Computed values

compound, system, method, remark, result
Ni(CH3N(CH2)CH2CH2N(CH3)CH3)Cl2(ad) → NiCl2(ad) + CH3N(CH2)CH2CH2N(CH3)CH3(ad) on NiAl(110) (Al/Ni termination), -, harmonic transition-state theory on RPBE//rev-vdW-DF2, "the barrier may be far too high, as the path may not begin at the reactant's lowest pose", base-10 logarithm of the forward reaction rate constant in s⁻¹ at 200 °C 5.2; base-10 logarithm of the forward reaction rate constant in s⁻¹ at 300 °C 6.4; base-10 logarithm of the forward reaction rate constant in s⁻¹ at 400 °C 7.2; base-10 logarithm of the per-site reverse rate constant in s⁻¹ at 300 °C and unit coverages 3.1
"a-InGaZnO4 (low density, 5.24 g/cc)", "Ga atom (bonded to 5 O; to 4 O without the defect; 3.78 Å from the defect) at an O vacancy (charge 0; the missing O was bonded to 2 In and 1 Zn; nearest metals In at 1.6 Å, In at 1.7 Å, Zn at 2.2 Å, Ga at 3.2 Å and Zn at 3.3 Å)", HSE06 on r²SCAN geometries, such values missed their lab check; a learned potential made the glass, ⁷¹Ga quadrupole coupling constant (C_Q) 19.0 MHz
dissociative electron capture by gaseous IrBr(CO) to give Ir(CO) + Br⁻, -, B2GP-PLYP-D3(BJ)//ωB97X-D3(BJ), not checked against measurements, minimum energy thermochemically required for the reaction at 0 K -0.47 eV
Ge, "tellurium substitutional, defects of charge +2, ignoring scattering from mobile carriers", r²SCAN + T-matrix and Boltzmann transport, this method missed its lab check on dopants that give free carriers, κ_L at 300 K with 1 × 10¹⁷ defects/cm³ 60.3 W m⁻¹ K⁻¹; κ_lat(300 K) at a defect concentration of 1×10¹⁸ cm⁻³ 60.0 W m⁻¹ K⁻¹; phonon contribution to the thermal conductivity at 300 K with 1 × 10¹⁹ defects per cm³ 57.2 W m⁻¹ K⁻¹; κ_L at 300 K with 1 × 10²⁰ defects/cm³ 43.5 W m⁻¹ K⁻¹; lattice thermal conductivity (LTC) with 1 × 10^21 defects/cm^3 at T = 300 K 21.3 W m⁻¹ K⁻¹